Simulation summary

When Li₅V₃O₆F₂ (space group Pmma) (element: Li) is calculated with r2SCAN+U, the mean binding energy Eb of the Li atoms is 3.00 eV, the average open-circuit voltage (OCV) for full lithium removal is 3.00 V, the Li-induced volumetric strain with respect to the empty framework is -16.1 % and the energy above the convex hull of competing phases for the host emptied of all lithium is 76 meV atom⁻¹.

When Li₂₂Co₁₁O₂₀F₄ (space group C2) (element: Li) is calculated with r2SCAN+U, the mean binding energy Eb of the Li atoms is 3.23 eV, the average open-circuit voltage (OCV) for full lithium removal is 3.23 V, the Li-induced volumetric strain with respect to the empty framework is 36.1 %, the energy above the convex hull of competing phases for the host emptied of all lithium is 247 meV atom⁻¹ and the theoretical specific energy as a cathode material for lithium batteries is 1593 Wh/kg.

We ran r2SCANh on LiFe(SO₄)F (space group C2/c) (element: Li) and found that its mean binding energy Eb of the Li atoms is 3.93 eV, its average open-circuit voltage (OCV) for full lithium removal is 3.93 V, its Li-induced volumetric strain with respect to the empty framework is 5.8 % and its calculated band gap after complete Li removal is 3.11 eV.

We ran r2SCAN+U on LiZn₂CoMn₂O₈ (space group P4₃2₁2) (element: Li) and found that its mean binding energy Eb of the Li atoms is 4.86 eV, its average open-circuit voltage (OCV) for full lithium removal is 4.86 V, its Li-induced volumetric strain with respect to the empty framework is 0.4 %, its energy above the convex hull of competing phases for the host emptied of all lithium is 68 meV atom⁻¹ and its maximum strain on full Li extraction is 0.3 %.

When Li2CuVO4 (space group Pmn21) (element: Li) is calculated with r2SCAN+U, the mean binding energy Eb of the Li atoms is 3.85 eV, the average open-circuit voltage (OCV) for full lithium removal is 3.85 V, the Li-induced volumetric strain with respect to the empty framework is -8.9 % and the energy above the convex hull of competing phases for the host emptied of all lithium is 134 meV atom⁻¹.

When Li3Fe2(P2O7)2 (space group P1) (element: Li) is calculated with HSE06, the mean binding energy Eb of the Li atoms is 4.84 eV, the average open-circuit voltage (OCV) for full lithium removal is 4.84 V, the Li-induced volumetric strain with respect to the empty framework is -6.3 %, the energy above the convex hull of competing phases for the host emptied of all lithium is 147 meV atom⁻¹ and the calculated band gap after complete Li removal is 1.75 eV.

We ran r2SCAN+U on Li₉Fe₆V(PO₄)₈ (space group Pm) (element: Li) and found that its mean binding energy Eb of the Li atoms is 3.88 eV, its average open-circuit voltage (OCV) for full lithium removal is 3.88 V, its Li-induced volumetric strain with respect to the empty framework is 5.4 %, its energy above the convex hull of competing phases for the host emptied of all lithium is 72 meV atom⁻¹ and its theoretical specific energy as a cathode material for lithium batteries is 775 Wh/kg.

When LiMgZnCoMn₂O₈ (space group P2₁2₁2₁) (element: Li) is calculated with r2SCAN+U, the mean binding energy Eb of the Li atoms is 4.93 eV, the average open-circuit voltage (OCV) for full lithium removal is 4.93 V, the Li-induced volumetric strain with respect to the empty framework is -0.3 %, the energy above the convex hull of competing phases for the host emptied of all lithium is 72 meV atom⁻¹ and the maximum strain on full Li extraction is 0.5 %.